r2SCAN meta-GGA predicts that Hf4ZnN2 [Cmcm] has a shear modulus G of 120 GPa and a Young's modulus E of 298 GPa.
r²SCAN+U+rVV10 predicts that monoclinic Cu11 O18 Sn3 Tl4 [C2/m] has a calculated band-gap energy of 1.23 eV.
HSE06 hybrid DFT predicts that tetragonal La1 O4 Pa1 [I41/amd] has a calculated band-gap energy of 4.53 eV.
r2SCAN meta-GGA predicts that tetragonal Co39 Ga38 Zr3 [P4/m] (remark: the magnetic order is undecided) has a magnetic moment of 0.08 μ_B/atom.
r2SCAN meta-GGA gives orthorhombic Al1 As4 Ga1 In2 [P2221] a crystal density of 5.11 g/cm3, an energy relative to the most stable decomposition products of 6 meV/atom and a cohesive energy Ec of 3.30 eV/atom.
r2SCAN meta-GGA gives the (221) surface of Ta3W5Mo4 [C2/m] an electron work function of 4.69 eV.
r²SCAN+rVV10 predicts that triclinic In8CAs7HS31 [P1] has a magnetic moment of 0.00 μ_B/atom.
a search for hops corrected in HSE06 (with a learned potential, which alone relaxed some or all structures) predicts that Sr2FeTiO6 [I4/m] (ion: H, by: interstitial, directions: 3) (remark: here with no correction for the supercell's size) has a 3D migration barrier of interstitial H (HSE06) of 0.53 eV.
r²SCAN+rVV10 predicts that monoclinic Br5 In1 Sn1 Sr1 [P21/c] has a magnetic moment of 0.00 μ_B/atom.
r2SCAN meta-GGA gives monoclinic Mg2 Nb3 O20 Pb4 Sb1 [Cm] an enthalpy of formation of -1.98 eV/atom.
r²SCAN+D4 gives TeSe4 [Cc] a magnetic moment of 0.00 μ_B/atom.
r2SCAN meta-GGA gives monoclinic Ca4 Hf3 N10 Ta2 [C2/m] an atomic volume of 13.2 Å3/atom.